* stibnite Sb2S3 [Pnma], Hg substituting for Sb (3-fold site), 1 in 16: r²SCAN+D3(BJ) a 11.52 angstrom, b-axis lattice constant 3.869 angstrom, unit-cell edge length c 11.00 angstrom, average nearest-neighbor distance at the 3-coordinate dopant site 2.559 angstrom, relative variation of the volume per atom -0.370 %